First-principles data

When ZnGeSe (P3m1) is calculated with PET-MAD-S 1.6 (machine-learned potential), the volume is 19.5 Å³/atom. When B1 ZnO (uniaxial strain ε = -1.5% along [111]) is calculated with rigid-ion Morse (force field), the energy relative to the unstrained cell is 1.935 meV/atom and the uniaxial stress, positive in tension is -4.527 GPa. When YTeS (#8) is calculated with PBEsol, the volume is 27.5 Å³/atom. When Ga2AlAsN2 (#20) is calculated with PET-MAD-S 1.6 (machine-learned potential), the formation energy is -0.50 eV/atom.